Calculated properties

- NiFe2O4 (P4122): r²SCAN+U maximum atomic magnetic moment μ_max 3.94 μB, magnetisation μ0M 0.32 T, energy by which FM order is favored over the best competing order -208 meV per magnetic atom [experiment: NiFe2O4 (inverse spinel, Fd-3m): ordered moment 4.86 μB (for Fe, tetrahedral A site, neutron diffraction); NiFe2O4 (spinel, Fd-3m): saturation magnetisation 0.341 T (300 K)]
- tetragonal Mg₇Hg₈SnSi₁₆As₃₂ (#82): r²SCANh theoretical E_gap 0.20 eV
- monoclinic strontium zirconium oxide (Sr₄Zr₄O₁₁) (#6), fluorine in an interstitial position (Fᵢ): r²SCAN effective volume of one added fluorine atom 1.9 Å^3, change in total magnetic moment of the cell on adding one F atom 0.00 μB
- tetragonal Na₂Ti₂Sb₂O (#139): r²SCAN heat of formation -1.25 eV atom⁻¹
- rhombohedral Bi₄TeS₂(0001) slab (#166): rev-vdW-DF2 E_surf 0.22 J m⁻²
- ScNbN2 (P63/mmc), reaction: release_N2: the RPA on a reaction (on r²SCAN's orbitals) energy required to liberate one N₂ molecule at the RPA level 5.65 eV per molecule
- rhombohedral scandium oxide (Sc₁₆O₁₅) (#166), (10-11) surface plane: r²SCAN E_surf 1.31 J m⁻²
- La5Te4I (R-3m): r²SCAN+rVV10 mass density 6.56 g/cm3, ΔE vs. competing phases 29 meV atom⁻¹, cohesive energy Ec 4.96 eV atom⁻¹, electronic density of states at the Fermi level N(EF) 0.65 per eV per atom
- La3Pd4Ga7 (C2/m), (100) surface: r²SCAN+rVV10 electron work function 3.27 eV
- orthorhombic barium palladium germanide (Ba₂PdGe₃) (#69): r²SCAN volume 27.2 Å³ per atom
- tetragonal CoCd₃In₈Sn₄As₁₆ (#119): r²SCAN+rVV10 mass density 5.64 g/cm3, ΔE vs. competing phases 35 meV atom⁻¹, cohesive energy Ec 3.15 eV atom⁻¹
- orthorhombic copper arsenide (Cu₈As) (#63): r²SCAN compression modulus 147 GPa
- triclinic Tl₈Sn₈SbP₇S₃₂ (#1): HSEsol heat of formation -0.41 eV atom⁻¹
- tetragonal UFeGa₅ intermetallic (#123), (1 1 2) surface plane: r²SCAN electron work function 4.00 eV
- orthorhombic Ag₂SnSeS₂ (#36): r²SCAN+rVV10 heat of formation -0.28 eV atom⁻¹
- β-NaFeO2-type LiGaSe₂: r²SCAN r2SCAN-calculated ε_inf 5.28
- D024 TiPd₃(10-10) slab: r²SCAN E_surf 1.93 J m⁻²
- Pt17Zn4Sb2S (P4mm), no spin: r²SCAN mass density 17.19 g/cm3, cohesive energy Ec 4.90 eV atom⁻¹, electronic density of states at the Fermi level N(EF) 0.457 per eV per atom
- trigonal FeCo₅ intermetallic (#164): r²SCAN shear modulus 109 GPa, Young modulus 278 GPa
- Ba4In6O13 (Iba2): r²SCANh net magnetization 0.00 μB per atom
- K3SbTe3 (P213): HSE06 theoretical direct band gap 2.40 eV, theoretical E_gap with SO coupling 2.19 eV
- orthorhombic rubidium silver hafnium selenide (Rb₂Ag₂HfSe₄) (#21), neutral hafnium vacancy defect (Vac_Hf), Hf-rich regime: r²SCAN+rVV10 formation energy E_f 6.59 eV
- hexagonal hafnium ruthenium phosphide (Hf₂Ru₁₂P₇) (#174): r²SCAN heat of formation -0.76 eV atom⁻¹
- Nb₂GeC MAX phase(0001) slab (#194), slab: large: RPBE adsorption energy of atomic oxygen at the GGA-RPBE level -2.148 eV